compound & symmetry & functional & result \\
\hline
Tl2CaP4O12 & I-4 & r2SCAN+SOC & energy separation of the spin-split valence bands 0.00 meV; SOC-induced conduction-band spin splitting 200 meV \\
RbPH2 & C2/c & r2SCAN+SOC & energy separation of the spin-split valence bands 0.00 meV; valence-band spin-splitting coefficient α 0.00 eV Å; SOC-induced conduction-band spin splitting 0.00 meV; linear spin-splitting coefficient of the conduction band 0.00 eV Å \\
(NO)(BrOF4) & Pnma & r2SCAN+SOC & energy separation of the spin-split valence bands 0.00 meV; valence-band spin-splitting coefficient α 0.00 eV Å; SOC-induced conduction-band spin splitting 0.00 meV; linear spin-splitting coefficient of the conduction band 0.00 eV Å \\
K2ScAlO4 & I-4 & r2SCAN+SOC & energy separation of the spin-split valence bands 0.00 meV; SOC-induced conduction-band spin splitting 0.00 meV \\
C12H12Cl3NO2 & P-1 & r2SCAN+SOC & energy separation of the spin-split valence bands 0.00 meV; valence-band spin-splitting coefficient α 0.00 eV Å; SOC-induced conduction-band spin splitting 0.00 meV; linear spin-splitting coefficient of the conduction band 0.00 eV Å \\
Ag2HgSiTe4 & I-42m & r2SCAN+SOC & energy separation of the spin-split valence bands 15 meV; valence-band spin-splitting coefficient α 1.7 eV Å; SOC-induced conduction-band spin splitting 8 meV; linear spin-splitting coefficient of the conduction band 1.3 eV Å \\
Cs4ThO4 & C2/m & r2SCAN+SOC & energy separation of the spin-split valence bands 0.00 meV; valence-band spin-splitting coefficient α 0.00 eV Å; SOC-induced conduction-band spin splitting 0.00 meV; linear spin-splitting coefficient of the conduction band 0.00 eV Å \\
RuTe8Cl2 & C2/c & r2SCAN+SOC & energy separation of the spin-split valence bands 0.00 meV; valence-band spin-splitting coefficient α 0.00 eV Å; SOC-induced conduction-band spin splitting 0.00 meV; linear spin-splitting coefficient of the conduction band 0.00 eV Å \\
Cs2Ni2PdS4 & Fmmm & r2SCAN+SOC & energy separation of the spin-split valence bands 0.00 meV; valence-band spin-splitting coefficient α 0.00 eV Å; SOC-induced conduction-band spin splitting 0.00 meV; linear spin-splitting coefficient of the conduction band 0.00 eV Å \\
Ag2S & Ama2 & r2SCAN+SOC & energy separation of the spin-split valence bands 11 meV; SOC-induced conduction-band spin splitting 23 meV \\
C15H20Cl2NRh & P21/m & r2SCAN+SOC & energy separation of the spin-split valence bands 0.00 meV; valence-band spin-splitting coefficient α 0.00 eV Å; SOC-induced conduction-band spin splitting 0.00 meV; linear spin-splitting coefficient of the conduction band 0.00 eV Å \\
Sr3Ga3Ge2NbO14 & P321 & r2SCAN+SOC & energy separation of the spin-split valence bands 12 meV; SOC-induced conduction-band spin splitting 0.00 meV \\